Calculated properties

With r2SCAN+rVV10, we obtain for a full inhibitor layer of (diethylamino)trimethylsilane (bound by SiMe3(NEt2) → SiC7H18N* + ½ H2) on clean Cu(111) (1.3 molecules per nm² in a 1.48 nm² surface cell) (remark: the full layer is unfavourable at 200 °C and 100 Pa; this layer may not form) a diameter of the widest opening once the most weakly held molecule is removed of 7.2 Å, a fraction of the surface covered by the molecules' van der Waals spheres of 0.70, a diameter of the widest opening of 5.0 Å and a mean height of the molecules' top atoms above the surface of 6.6 Å. With r2SCAN+rVV10, we obtain for a full inhibitor layer of iodoethane (bound by EtI → C2H5* + I*) on a-HfO2 (6.7 OH/nm²) (1.7 molecules per nm² in a 1.19 nm² surface cell) (remark: one patch of a glass that a learned potential made) a diameter of the widest opening once the most weakly held molecule is removed of 6.7 Å, a fraction of the surface covered by the molecules' van der Waals spheres of 0.51, a diameter of the widest opening of 4.7 Å and a mean height of the molecules' top atoms above the surface of 1.7 Å. With r2SCAN+rVV10, we obtain for a full inhibitor layer of benzaldehyde (bound by benzaldehyde + H* → C7H7O*) on a-SiO2 (4.1 OH/nm²) (3.4 molecules per nm² in a 1.45 nm² surface cell) (remark: one patch of a glass that a learned potential made; the slab has a lower form; this layer may not form) a diameter of the widest opening once the most weakly held molecule is removed of 3.8 Å, a fraction of the surface covered by the molecules' van der Waals spheres of 0.85, a diameter of the widest opening of 2.9 Å and a mean height of the molecules' top atoms above the surface of 5.0 Å. Calculations on a full inhibitor layer of trichloro(propyl)silane (bound by Si(nPr)Cl3 → SiC3H7Cl2* + Cl*) on bare TiN(100) (1.78 nm² cell, 1.7 molecules per nm²) with r2SCAN+rVV10 (remark: its electronic state is in doubt) yield a diameter of the widest opening once the most weakly held molecule is removed of 5.7 Å, a fraction of the surface covered by the molecules' van der Waals spheres of 0.79, a diameter of the widest opening of 3.3 Å and a mean height of the molecules' top atoms above the surface of 5.8 Å. Calculations on a full inhibitor layer of hexamethyldisilazane (bound by SiMe3(NHSiMe3) → Si2C6H18N* + ½ H2) on clean W(110) (2.0 molecules per nm² in a 1.48 nm² surface cell) with r2SCAN+rVV10 (remark: a molecule has in effect broken; other bonds change too) yield a diameter of the widest opening once the most weakly held molecule is removed of 5.4 Å.